Simulation summary

compound	symmetry	functional	mean atoms-in-molecules (AIM) basin volume for Ag [Å³]	mean atoms-in-molecules (AIM) basin volume for Ba [Å³]	mean atoms-in-molecules (AIM) basin volume for Sc [Å³]	mean atoms-in-molecules (AIM) basin volume for Se [Å³]
BaAgScSe$_3$	Pnma	r2SCAN+rVV10	19.1	26.5	11.0	32.0